Simulation summary

Within rev-vdW-DF2, CF2 adsorbed on Ru(0001)-(2×2)-O with 0.25 ML O in hcp hollows (adsorbed as the whole molecule, 0.99 per square nanometre) (remark: at best metastable, as a reacted form is lower in r2SCAN+rVV10) is found to have a shortest bond from adsorbate C to surface Ru of 2.05 Å.
the aqueous cleavage of the Si-O bond of SiF2-O in the ring SiF2O(SiH2O)3 (a cluster model of SiO2) by water (+3 explicit H2O, pure H2O, associative) was studied in ωB97M-V/SMD//B3LYP-D4 (remark: this method missed its lab check), where its electronic energy of the product complex relative to the separated reactants equals -28.4 kJ/mol.
Within r2SCAN+rVV10, In- and Nb-codoped o-Hf0.5Zr0.5O2 (Pca2₁), In at 12.5% and Nb at 12.5% of the cation sublattice (σ = 0, Hf12Zr12In4Nb4O64 SQS (one configuration), monodomain, direction 1 = longest axis, direction 3 = +P defined from the fluorite structure) (remark: not checked against measurements) is found to have a piezoelectric constant e33 of -1.75 C/m², a piezoelectric constant e31 of -2.55 C/m², a piezoelectric constant e32 of -1.88 C/m², a piezoelectric constant e15 of -0.38 C/m² and a piezoelectric constant e24 of 0.69 C/m².
The point defect Ru_Sn in rutile SnO2 was studied in r²SCAN, where its Bader charge of the Ru atom (defect charge +1) equals 2.22 e and its Bader charge of the Ru atom (defect charge 0) equals 1.95 e.
Within r²SCAN, an O atom (bonded to 1 In and 3 Zn; 3.50 Å from the defect) at an O vacancy holding two H (charge +2; as one H on metal and a hydroxyl; the missing O was bonded to 2 Ga and 1 Zn; nearest metals Ga at 1.8 Å, Zn at 1.9 Å, Ga at 2.0 Å, Ga at 3.2 Å and Ga at 3.4 Å) in amorphous oxide with a metal composition of In:Ga:Zn = 1:1:4 (remark: such values missed their lab check; a learned potential made the glass) is found to have a quadrupole coupling C_Q of ¹⁷O of 3.52 MHz and a field-gradient asymmetry η of 0.07.
The reaction Si2H6(g) + H* → SiH3* + SiH4(g) (exchange with a surface group; the molecule's Si atom bonds to the surface group's H atom, and the rest of the molecule stays on the surface) at a surface P atom on H/InP(001)-(2×2) (one H on each dimer, 1.39 nm² cell) was studied in r2SCAN+rVV10 (remark: not checked against measurements), where its adsorption energy before reaction (negative if bound) equals -0.48 eV, its reaction energy (from the separated reactants to the separated products) equals -0.01 eV, its reaction energy (from the separated reactants to the adsorbed products, before desorption) equals -0.08 eV and its desorption energy of the gaseous product equals 0.07 eV.
RhSi in #14 (structure optimized with r2SCAN, axes chosen so that c > b > a) was studied in LAK + Boltzmann transport with a constant mean free path (remark: the same calculation in r2SCAN missed its lab check), where its apparent carrier density from the size of the mean Hall coefficient at 295 K equals 0.683 ×10²² cm⁻³ and its Hall mobility at 295 K per nm of mean free path equals 0.914 cm²/(V s).
Within r2SCAN+rVV10, AsH3 adsorbed on fluorinated monoclinic HfO2(-111), with 18.3 F per nm² (coverage 0.76 per nm², intact) (remark: the surface is metastable, as it has a lower form; a bond of the surface opens) is found to have a shortest bond from adsorbate As to surface Hf of 3.07 Å and a largest change in As-H bond length on adsorption of -0.017 Å.